First-principles data

optB86b-vdW run on SnZnCu2S4 [I-4, tetragonal] finished: unit-cell edge length a = 5.429 angstrom, c-axis lattice parameter = 10.856 angstrom [measured: a = 5.428 Å (kesterite)]
MS2 run on full-Heusler InHfPd2 finished: unit-cell edge length a = 6.503 angstrom [measured: a = 6.53 Å (L2_1 Heusler, polycrystal, powder XRD)]
r²SCAN+D4 run on rock salt LaS [Fm-3m, cubic] finished: unit-cell edge length a = 5.870 angstrom [measured: a = 5.84 Å (rock-salt)]
r²SCAN+D3 run on SrHI3O9 [P21/c, monoclinic] finished: unit-cell edge length a = 7.045 angstrom, lattice constant b = 15.909 angstrom, c-axis lattice parameter = 7.321 angstrom, unit cell parameter beta = 93.51 deg